Simulation summary

formula & space group & case & method & remark & result \\
\hline
HgZnTeSe & #160 & - & HSE06 hybrid DFT & - & theoretical energy gap 0.3 eV \\
LaYRh2As2 & Imm2 & 1 + 1 superlattice & r2SCAN meta-GGA & - & E_f -1.3 eV per atom \\
Cd2TeSe & #123 & 1 + 1 superlattice & DFT (PBEsol) & doubtful & average DOS within approximately ±0.4 eV of the Fermi level 0.292 states/eV per atom \\
Bi3N4 & - & two-dimensional crystal, two layers, turned 180°, N over Bi & PBE+D3(BJ) & doubtful & workfunction 6.3 eV \\